Calculated properties

Formula	Space group	Case	Method	Remark	Result
bare AlN(10-10)	-	band of the antisymmetric C-H stretch of CH3 bonded to N (the highest in wavenumber of 3 such; one mode per cell) at the reacting site after the step Hf(NMe2)4 → Hf(NMe2)3* + NMe2*, A_cell = 0.9 nm²	rev-vdW-DF2	the product may have lower forms	harmonic wavenumber 3025 cm-1
hexagonal La2O3	P-3m1	interstitial O next to interstitial O, charge -1, spin 1/2, about C1 symmetry, nucleus: O with 4 La at 2.34 to 2.42 Å and 1 O at 2.49 Å, 2.49 Å from the atom with the most spin	PBEsol on HSE06 geometries	this charge is never the stable one	isotropic ¹⁷O hyperfine coupling a -13.6 MHz; axial ¹⁷O hyperfine coupling b (A∥ = a + 2b) -20.1 MHz; quadrupole coupling eQVzz/h of ¹⁷O -0.95 MHz; net spin on the atom (in its Voronoi cell) 0.126 electrons
monoclinic HfO2	-	Li-In pair (Li(i)–In(Hf)), global-minimum configuration found for each charge state	HSEsol	the supercell may bias an open shell's anisotropy; not checked against measurements	lowest principal value of the elastic dipole (positive if it expands the crystal) (charge +1, Fermi level at the valence band top) 3.2 eV; middle principal value of the elastic dipole (positive if it expands the crystal) (charge +1, Fermi level at the valence band top) 7.6 eV; highest principal value of the elastic dipole (positive if it expands the crystal) (charge +1, Fermi level at the valence band top) 11.0 eV
oxidation of the Ge–Si bond in Ge(SiH3)3-SiH3 (a cluster model of SiGe) by aqueous H2O2 in the presence of HCl	-	1 mol dm⁻³ preassociated etchant, 3 further water molecules treated explicitly, oxidation in one elementary step	PBE0-D3(BJ)/SMD//B3LYP-D4	this method missed its lab check; the change with temperature is unreliable; ωB97M-V's barriers for Ge and SiGe are far above those from measured etch rates	log10 of the Eyring rate per bond in s⁻¹ (80 °C, 1 mol/L of preassociated etchant) -6.5
the reaction HBr* → Br* + H* on Mo(321) precovered with 7.2 Br per nm²	-	1.11 nm² cell	harmonic transition-state theory on RPBE//rev-vdW-DF2	the saddle is mainly another motion than the bond's breaking; the reactant is unbound in this method, so this means little	log10 of the forward rate constant in s⁻¹ (200 °C) 11.7; log10 of the forward rate constant in s⁻¹ (300 °C) 12.0; log10 of the forward rate constant in s⁻¹ (400 °C) 12.1
amorphous Ga-Zn oxide (Ga:Zn = 1:5)	-	Zn atom (bonded to 4 O at 1.98 to 2.05 Å), defect-free, quenched sample 7	r2SCAN with semicore states	such values missed their lab check; a learned potential made the glass	quadrupole coupling C_Q of ⁶⁷Zn -18.0 MHz
clean Rh(111)	-	C atom (in C2H5; bonded to 3 H and C; one of 2 alike) of the adsorbed product of the step ZnEt* → Zn* + Et* (earlier: ZnEt2 dissociates at its bond to Et), coverage 1.01 × 10¹⁴ cm⁻²	PBEsol ΔSCF on r2SCAN+rVV10 geometries	its lab check passed, but had no case like this; the product may have lower forms	core-level C 1s binding energy (from the Fermi level, calibrated to one measured line) 283.81 eV
PtAl2	Fm-3m	Zn migration by the vacancy mechanism, on Al's site, paired with a vacancy of Al	PBEsol on r2SCAN geometries	the same calculation in r2SCAN missed its lab check	activation energy of diffusion at a fixed vacancy concentration 0.91 eV
densified a-SiO2	-	reaction Si-O + NH3 → Si-NH2 + H-O of one molecule with one Si-O bond, attack at the Si of one SiO4 unit, 1.61 Å bond taken as typical, leaving O shared by 2 Si with a bridging angle of 148°	r2SCAN+rVV10	the glass is a bond-switching model; a higher saddle may lie on the way	zero-point correction to the transition-state energy (relative to the free gas and the empty glass) 0.03 eV
non-crystalline AlF3	-	reaction Al* + 3 F* + 2 CO(g) → Al vacancy + AlF3(CO)2(g) at a top Al atom (originally bonded to 5 F), A = 1.39 nm² per surface cell	ωB97M-V//r2SCAN+rVV10	not checked against measurements; one site of one small amorphous model	overall reaction energy per atom removed 3.23 eV
BPSG dielectric containing three boron and two phosphorus atoms per 14 silicon atoms (represented by Si28B6P4O75)	-	one NH3 molecule, at one cell's bottleneck, in a ring of 9 Si, 1 B, 2 P and 12 O atoms, centred 2.25 Å from the nearest atom of the undisturbed glass, closest contact H to O 2.10 Å	PBE0-D3(BJ) on r2SCAN+rVV10 geometries	not checked against measurements; the glass is a bond-switching model; the barrier is only a lower bound for its path; a lower path may be missing	barrier to permeation (highest point of the easiest path through the glass, relative to the free gas) 0.16 eV; barrier to diffusion (highest point of the easiest path through the glass, relative to the lowest site) 1.67 eV
a single Co adatom at an A step (with a square microfacet) of Mg(0001)	-	-	transition-state theory on PBEsol with r2SCAN+rVV10's prefactor	the same calculation in r2SCAN+rVV10 missed its lab check on barriers; the adatom is metastable, as it's lower once it enters or rearranges the surface; the prefactor is assumed, and may be tenfold off; only a scale, as the barrier is under 3 kT	rate per path of descending the step by exchange (25 °C) 1.2e+11 s⁻¹; rate per path of descending the step by exchange (100 °C) 2e+11 s⁻¹; rate per path of descending the step by exchange (250 °C) 3.7e+11 s⁻¹; rate per path of descending the step by exchange (400 °C) 5.2e+11 s⁻¹
a-GaZnO (Ga:Zn = 1:1)	-	Ga atom (bonded to 4 O at 1.80 to 1.88 Å) (the higher in coupling of 2 such), quenched, defect-free, sample ID 6	LAK on r2SCAN geometries	such values missed their lab check; a learned potential made the glass; the sign means little, as η is near 1	quadrupole coupling C_Q of ⁷¹Ga -10.7 MHz
wurtzite GaN	-	N-Sc pair (N(i)–Sc(Ga)), charge -1, atom: N with 1 N at 1.45 Å, 2 Ga at 1.80 to 2.17 Å and 1 Sc at 1.99 Å, part of the defect	r²SCAN	-	Bader charge of N (ground state) -1.13 e; change in the Bader charge of N (from the perfect crystal) 0.48 e
α-Al2O3	R-3c	Zn on Al's site next to a vacancy of Al, in its lowest form at each charge	r²SCAN	not checked against measurements	relaxation volume (charge -2, Fermi level at the valence band top) 8.5 Å³; relaxation volume (charge -2, Fermi level at the conduction band bottom) -7.4 Å³
rutile GeO2	P42/mnm	Y on Ge's site, charge 0, spin 1/2, about Cs symmetry, nucleus: Ge with 6 O at 1.79 to 1.93 Å, 1.93 Å from the atom with the most spin	HSE06	-	quadrupole coupling eQVzz/h of ⁷³Ge 29.5 MHz; field-gradient asymmetry η 0.67; net spin on the atom (in its Voronoi cell) -0.008 electrons; net s spin on the atom (in its PAW sphere) -0.003 electrons; net p spin on the atom (in its PAW sphere) -0.007 electrons; net d spin on the atom (in its PAW sphere) -0.002 electrons